Computed values

Q: What does HSE06 give for interstitial N (N_i) in zincblende silicon carbide (3C polytype, charge 0, spin 1/2, about C2v symmetry, nucleus: C with 1 N at 1.38 Å and 2 Si at 1.79 Å, with the most spin)?
A: The isotropic ¹³C hyperfine coupling a is 68.6 MHz, the axial ¹³C hyperfine coupling b (A∥ = a + 2b) is 66.4 MHz, the net spin on the atom (in its Voronoi cell) is 0.677 electrons, the net s spin on the atom (in its PAW sphere) is 0.022 electrons and the net p spin on the atom (in its PAW sphere) is 0.361 electrons.